Simulation summary

* ZnGa2S4 (space group I-42m): PET-OMat-S+D3(BJ) (machine-learned potential) heat of formation -0.83 eV/atom